Computed values

1. Sr4CdSi [P21/m]: r²SCAN modulus of rigidity 13 GPa, Young modulus 34 GPa
2. CdP2 [Pna21]: r²SCAN modulus of rigidity 30 GPa, Young modulus 78 GPa
3. ThPtSb3 [Pbcm]: r²SCAN modulus of rigidity 32 GPa, Young modulus 86 GPa
4. protactinium ruthenium germanide PaRuGe [Cmcm]: r²SCAN modulus of rigidity 61 GPa, Young modulus 164 GPa
5. Li12Mg3Si4 [I-43d]: r²SCAN modulus of rigidity 37 GPa
6. SrBiO2I [Pnma]: r²SCAN+rVV10 modulus of rigidity 26 GPa, Young modulus 66 GPa
7. Mg3Ta3W2Au4 [P4mm]: r²SCAN modulus of rigidity 58 GPa, Young modulus 152 GPa
8. Pr3Sr2As4Br [P6_3/mmc]: r²SCAN+rVV10 modulus of rigidity 32 GPa, Young modulus 80 GPa
9. HfZrAl5Si [Pmm2]: r²SCAN modulus of rigidity 101 GPa, Young modulus 235 GPa
10. GaZn3MgAsSe4 [R3m]: r²SCAN modulus of rigidity 29 GPa, Young modulus 75 GPa
11. MnCaSiS4 [Cmcm]: r²SCAN modulus of rigidity 19 GPa, Young modulus 50 GPa
12. MgCu2 [P63/mmc]: r²SCAN modulus of rigidity 40 GPa, Young modulus 106 GPa [experimental value: MgCu2 (Fd-3m): shear modulus 36 GPa (Voigt average from measured stiffnesses)]
13. Hf2Ni [Fd-3m]: r²SCAN modulus of rigidity 57 GPa, Young modulus 148 GPa
14. Ni2Cu3Be4Ga [P4/mmm]: r²SCAN modulus of rigidity 63 GPa, Young modulus 168 GPa
15. strontium yttrium oxide Sr9Y2O12 [P-3m1]: r²SCAN+rVV10 modulus of rigidity 60 GPa, Young modulus 151 GPa
16. Ag-Al compound AgAl3 [Pm-3m]: r²SCAN modulus of rigidity 27 GPa, Young modulus 74 GPa